Computed values

[r2SCAN+rVV10] C12H17N3O2S in Pc: formation energy per atom = -0.2 eV/atom
[DFT-r2SCAN] CaC2 in R-3m: formation energy per atom = -0.1 eV/atom; vs experiment: CaC2 (C11, I4/mmm): formation enthalpy = -59.8 kJ/mol (298 K)
[DFT-r2SCAN] ScZr5Ga3 in P63/mcm: formation energy per atom = -0.5 eV/atom
[r2SCAN+rVV10] K2CuIn3Se6 in C2/c: formation energy per atom = -0.9 eV/atom
[DFT-r2SCAN] Cs2S2O7 in C2/c: formation energy per atom = -1.8 eV/atom
[DFT-r2SCAN] Y4IrAl3 in Pmm2: formation energy per atom = -0.6 eV/atom
[r2SCAN+U+rVV10] CsFeSbCl6 in C2: formation energy per atom = -1.3 eV/atom
[DFT-r2SCAN] Ba8MgAu4 in C2/m: formation energy per atom = -0.5 eV/atom
[r2SCAN+rVV10] C32H30Cl4N4O4 in P-1: formation energy per atom = -0.2 eV/atom
[r2SCAN+rVV10] LuSeCl in Pmmn: formation energy per atom = -2.3 eV/atom
[DFT-r2SCAN] Mn2NiSi in I-4m2: formation energy per atom = -0.3 eV/atom
[DFT-r2SCAN] Cm3CoAl3Ge2 in P-62m: formation energy per atom = -0.6 eV/atom
[DFT-r2SCAN] PdZr3S6 in R-3: formation energy per atom = -1.6 eV/atom
[DFT-r2SCAN] Nb5VIr2 in P-4m2: formation energy per atom = -0.5 eV/atom
[DFT-r2SCAN] NbRh4Pt4 in I4/mmm: formation energy per atom = -0.4 eV/atom
[DFT-r2SCAN] SrCuIn in C2/m: formation energy per atom = -0.3 eV/atom